Simulation summary

(110) CsCl-type HfCo surface, film thickness 6.6 Å by GGA-PBEsol (remark: not the ground state) → mean nearest-neighbour distance 2.617 Å, film thickness t from the outermost nuclear positions 4.457 Å, minimum nearest-neighbour distance 2.520 Å
copper diselenide (CuSe2) in #58 by LDA → density of electronic states g(E) within roughly 0.4 eV on either side of the Fermi level 0.450 states/eV per atom
(11-20) CSi3 surface in #156, film thickness 6.7 Å by GGA-PBEsol → surface energy 0.80 J/m²
RbO in Immm by SevenNet-l3i5 (machine-learned potential) → formation enthalpy -1.01 eV per atom [measured: formation enthalpy = -472 kJ/mol for Rb2O2 (298 K)]
(001) intermetallic RuIn3 surface in #136, film thickness 10.9 Å by r²SCAN → surface energy 1.44 J/m²
SrBiS2F in #129, two-dimensional (2D) nanosheet, 1L by HSE06@PBE → electron affinity χ 4.12 eV
intermetallic HgIn in #166 by LAK → density of electronic states g(E) within roughly 0.4 eV on either side of the Fermi level 0.421 states/eV per atom
Ga4Al2As3P3 in #1 by r²SCAN → ρ 4.186 g/cm³, mean nearest-neighbour distance 2.383 Å, cell length a 6.790 Å, b-axis length 6.791 Å, cell length c 7.557 Å, mean bond length at the P site for 4-fold coordination 2.375 Å
SnGeS2Se2 in #6 by vdW-DF-C09 (remark: doubtful: the gap is so narrow that the bands may be inverted) → harmonic mean of the directional hole effective masses 0.537 m₀
Bi2TaNb3Ge4Sb2 in I4mm by PET-OMat-S (machine-learned potential) → polycrystalline transverse sound velocity 2.649 km s⁻¹, Debye temperature from elastic constants 322.0 K
GeBi2Te4 in #166, two-dimensional (2D) nanosheet, 2L by HSEsol → theoretical Eg^dir 0.946 eV [measured: bulk GeBi2Te4 (R-3m): band gap = 0.18 eV]
cobalt nickel silicide Co3NiSi8 in #65, neutral Co antisite on the Si site (next to 2 Co and 2 Ni), 24-atom supercell by GGA-PBEsol → density of electronic states g(E) within roughly 0.4 eV on either side of the Fermi level 0.406 states/eV per atom, spin polarization near EF -2.09 %, total magnetic moment per cell 1.516 μB, largest atomic spin magnetic moment 1.075 μB